ordered Cd0.6Zn0.4S [C2], (100) slab, d_slab = 17.9 Å by HSE06 -> ionization energy 6.7 eV